Calculated properties

Rh₂ZnO₄ spinel, Al(Zn) center, in the growth that favours it most / r²SCAN with HSE06 band edges (remark: further charges may be stable) / formation energy with Fermi level at valence band top (charge +1) -0.20 eV